compound  space group  theory  cell volume per atom [Å³/atom]
Nb2Ti2HfC4As  R-3m, No. 166  DFT-r2SCAN  12